{"formula": "rhombohedral zinc indium gallium oxide ZnInGaO4", "sg": "R3m, no. 160", "case": "Br replacing O, ordered model, O site coordinated by 1 Ga and 3 Zn, charge state +1", "xc": "HSE06", "remark": "its small supercell probably lowers the symmetry", "minimum principal value of the onsite force-constant tensor Φ_ii of the bromine atom [eV/Å²]": 8.4, "on-site force constant of Br along the intermediate principal axis [eV/Å²]": 10.0, "on-site force constant of Br along the stiffest direction [eV/Å²]": 10.1}